Computed values

compound; space group; method; remark; E_form [eV per atom]; experimental value
YPt3Ge; P4mm; r2SCAN; -; -1.0; -
silver oxide; No. 62; AM05; doubtful: it includes the strain energy of another functional's geometry; 0.0; Ag2O (Pn-3m): formation enthalpy = -31.1 kJ/mol (298.15 K)